Formula, Case, Theory, Remark, Result
a-HfO₂ (6.7 OH/nm²), "reaction O-H* + HfCp(NMe2)3 → O-Hf(C5H5)(NMe2)2* + HNMe2 (HfCp(NMe2)3 = (cyclopentadienyl)tris(dimethylamido)hafnium) at a full inhibitor layer of octylphosphonic acid (bound by OctPO3H2 + OH* → PC8H17O3* + H* + H2O; 5.0 per nm²), less one molecule per cell,, surface cell area 1.19 nm², p = 10 Pa", transition-state theory on HSE06-D3(BJ)//r2SCAN+rVV10, "not checked against measurements; from a constrained structure, not a true saddle; one patch of a glass that a learned potential made; the final products' energy is unknown; the reference layer relaxed to a lower form; with estimated vibrations", "log10 of the net turnover frequency in s⁻¹ at 150 °C, neglecting competing reactions -90.8; log10 of the net turnover frequency in s⁻¹ at 250 °C, neglecting competing reactions -74.8; log10 of the net turnover frequency in s⁻¹ at 350 °C, neglecting competing reactions -63.9"
"methylated amorphous SiO2 (a model of SiOCH), with 2.8 Si-CH3 and 1.4 OH per nm², carrying the product of Mo(CO)6 → Mo(CO)5* + CO", "reaction Mo(CO)5* + H2 → Mo(CO)4(H2)* + CO, surface cell area 1.45 nm², p = 10 Pa", transition-state theory on HSE06-D3(BJ)//r2SCAN+rVV10, not checked against measurements; one patch of a glass that a learned potential made; the ligand could probably leave far faster unaided; the slab may have a lower form, "lg(k/s⁻¹) for the reaction starting from the adsorbed state, 250 °C 1.3"
clean W(110), "reaction Hf(NEtMe)4 → C12H31HfN4* + H* (by C-H scission; Hf(NEtMe)4 = tetrakis(ethylmethylamido)hafnium) at a full inhibitor layer of aniline (bound by aniline → C6H6N* + ½ H2; 2.7 per nm²), less one molecule per cell,, 1.48 nm² periodic slab model", optB88-vdW//r2SCAN+rVV10, not checked against measurements; an unconfirmed saddle, "TS energy relative to separated reactants -0.74 eV; activation barrier from the adsorbed state 0.66 eV; inhibitor-induced shift in transition-state energy (inhibited minus uninhibited surface, each at its best site) 1.98 eV"
bare Ru(0001), "reaction Si(OH)(OtBu)3 → C12H27O4Si* + H* (by O-H scission; Si(OH)(OtBu)3 = tris(tert-butoxy)(hydroxy)silane) at a full inhibitor layer of aniline (bound by aniline → C6H6N* + ½ H2; 1.9 per nm²), 1.57 nm² cell, gas at 10 Pa", transition-state theory on optB88-vdW//r2SCAN+rVV10, not checked against measurements; with estimated vibrations, "Arrhenius Ea of the reaction from the adsorbed state at 250 °C 0.65 eV; lg(k/s⁻¹) for the reaction starting from the adsorbed state, 250 °C 7.2; decadic logarithm of the reverse reaction rate constant, k in s⁻¹, at 250 °C 7.4; log10 of the fraction of impinging molecules that react at 250 °C 0.0"
bare (100) face of TiN, "reaction Ru(cymene)(chd) → Ru(cymene)* + chd* (Ru(cymene)(chd) = (1,3-cyclohexadiene)(p-cymene)ruthenium) at a full inhibitor layer of butanethiol (bound by BuSH → C4H9S* + ½ H2; 5.6 per nm²), less one molecule per cell,, 1.78 nm² periodic slab model", optB88-vdW//r2SCAN+rVV10, "not checked against measurements; from a constrained structure, not a true saddle; the reference layer relaxed to a lower form", TS energy relative to separated reactants 7.84 eV; activation barrier from the adsorbed state 8.78 eV
amorphous MoO3 with 4.1 OH per nm² (a model of molybdenum's native oxide), "tetrakis(dimethylamido)hafnium adsorbed on a full inhibitor layer of 3-hexyne (bound by hexyne + H* → C6H11*; 2.7 per nm²), less one molecule per cell,, 1.46 nm² cell", transition-state theory on rev-vdW-DF2//r2SCAN+rVV10, not checked against measurements; one patch of a glass that a learned potential made; with estimated vibrations, "Arrhenius E_des for intact molecular desorption at 250 °C 0.83 eV; 150 °C rate constant for desorption as the intact molecule, as log10(k/s⁻¹) 9.2; 250 °C rate constant for desorption as the intact molecule, as log10(k/s⁻¹) 11.1; 350 °C rate constant for desorption as the intact molecule, as log10(k/s⁻¹) 12.4"
clean Mo(110), "Mo(CO)6 adsorbed on a full inhibitor layer of diethyl sulfide (bound by Et2S → C2H5S* + C2H5*; 2.6 per nm²), surface cell area 1.54 nm², p = 10 Pa", transition-state theory on rev-vdW-DF2//r2SCAN+rVV10, not checked against measurements; with estimated vibrations, "log₁₀ of the equilibrium fractional surface coverage of the undissociated molecule at 250 °C, reactions excluded -8.6"
bare a-Al₂O₃, "reaction Ru(tmm)(CO)3 → Ru(tmm)(CO)2* + CO (Ru(tmm)(CO)3 = tricarbonyl(trimethylenemethane)ruthenium), 1.11 nm² periodic slab model", rev-vdW-DF2//r2SCAN+rVV10, r2SCAN+rVV10 missed its lab check on barriers; one patch of a glass that a learned potential made; the adsorbed molecule has a nearly broken bond, activation barrier from the adsorbed state 1.36 eV
clean Cu(110), "reaction [C6H6N]* + MoO2Cl2 → Cl* + [C6H6N]MoO2Cl at a full inhibitor layer of aniline (bound by aniline → C6H6N* + ½ H2; 3.7 per nm²), 1.08 nm² periodic slab model", rev-vdW-DF2//r2SCAN+rVV10, "not checked against measurements; from a constrained structure, not a true saddle; the top may be a constrained point on the way into the layer", TS energy relative to separated reactants -0.02 eV
"amorphous Ta2O5 with 4.7 OH per nm², carrying the product of O-H* + Mo(NMe2)4 → O-Mo(NMe2)3* + HNMe2 (with further changes of bonds)", "reaction Mo(NMe2)2(NMe2·H)* + H2 → MoH(NMe2)(NMe2·H)* + HNMe2, surface cell area 1.27 nm², p = 10 Pa", transition-state theory on optB88-vdW//r2SCAN+rVV10, not checked against measurements; one patch of a glass that a learned potential made; the precursor's own reaction is doubtful; the slab has a lower form, "Arrhenius Ea of the reaction from the adsorbed state at 250 °C 1.01 eV; lg(k/s⁻¹) for the reaction starting from the adsorbed state, 250 °C 1.4; decadic logarithm of the reverse reaction rate constant, k in s⁻¹, at 250 °C 6.4; Arrhenius activation energy for desorption of the gaseous product at 250 °C 0.71 eV; base-10 logarithm of the product desorption rate constant in s⁻¹ at 250 °C 10.6; log10 of the fraction of impinging molecules that react at 250 °C -11.3"
"Cp2MoH2-exposed amorphous TiO₂ (4.1 OH·nm⁻²) carrying O-MoH(C₅H₅)₂* from reaction with O-H*, with H₂ released", "reaction MoH(C5H5)2* + H2 → MoH2(C5H5)2* + H* (with that H on an atom that held the fragment, and then MoC10H12 leaves to the gas), surface cell area 1.46 nm², p = 10 Pa", transition-state theory on r2SCAN+rVV10, "not checked against measurements; an approximate top, which may be no true saddle; an upper limit; one patch of a glass that a learned potential made; with estimated vibrations", "log10 of the net turnover frequency in s⁻¹ at 150 °C, neglecting competing reactions -4.5; log10 of the net turnover frequency in s⁻¹ at 250 °C, neglecting competing reactions -2.9; log10 of the net turnover frequency in s⁻¹ at 350 °C, neglecting competing reactions -1.8; log10 of the net turnover frequency in s⁻¹ at 450 °C, neglecting competing reactions -1.0"